Computed values

PBEsol predicts that MgAg2SiTe4 in I-42m has a bulk modulus K of 46 GPa.